First-principles data

compound; symmetry; case; theory; remark; result
NaVO2; R-3m, no. 166; -; r2SCAN+U; the magnetic order is undecided; net moment 0.0 μB per atom
Ca3Zn3Sb4; I-43d; temperature: 300; Boltzmann equation in r2SCAN; -; "mean lattice thermal conductivity at 300 K by the Boltzmann equation in r2SCAN 0.79 W/(m K); lattice thermal conductivity in its worst direction at 300 K by the Boltzmann equation in r2SCAN 0.79 W/(m K); ratio of the best direction's lattice thermal conductivity to the worst's at 300 K by the Boltzmann equation in r2SCAN 1.00; mean width of the phonons, as a share of their frequency, at 300 K by the Boltzmann equation in r2SCAN 3.80 %; share of the lattice thermal conductivity that is tunnelling between modes at 300 K by the Boltzmann equation in r2SCAN 34.78 %"
Nd3Ni2B2N3; I4/mmm, no. 139; -; DFT-r2SCAN; -; bulk modulus 168 GPa
rock-salt columbium carbide; Fm-3m, no. 225; -; DFT-r2SCAN; -; "spin polarisation of the current, negative for the minority spin 0.00 %; lowest plasma frequency of any direction 7.71 eV; highest plasma frequency of any direction 7.71 eV; resistivity times mean free path 7.1 10⁻¹⁶ Ω m²; resistivity times mean free path, along the best axis 7.1 10⁻¹⁶ Ω m²; resistivity times mean free path, along the worst axis 7.1 10⁻¹⁶ Ω m²"
ScCuSn; F-43m, no. 216; -; DFT-HSE06; -; energy of formation -0.6 eV per atom
ZnBeS2; Pmc2_1, no. 26; -; DFT-r2SCAN; -; energy of formation -1.1 eV per atom
calcite-type chromium orthoborate; -; -; DFT-r2SCAN; -; bulk modulus 215 GPa
ZrGeO4 (zirconium orthogermanate); I4_1/amd, no. 141; temperature: 300; DFT-r2SCAN; -; "lattice thermal conductivity in its best direction at 300 K by the Boltzmann equation in r2SCAN 15.59 W/(m K); mean lattice thermal conductivity with one isotope of each element at 300 K by the Boltzmann equation in r2SCAN 14.05 W/(m K); share of the heat-carrying phonons' scattering that is by four-phonon collisions at 300 K by the Boltzmann equation in r2SCAN 4.9 %; free path beyond which half of the heat is carried at 300 K by the Boltzmann equation in r2SCAN 36.1 nm; lattice thermal conductivity along a at 300 K by the Boltzmann equation in r2SCAN 12.94 W/(m K); lattice thermal conductivity along b at 300 K by the Boltzmann equation in r2SCAN 12.94 W/(m K)"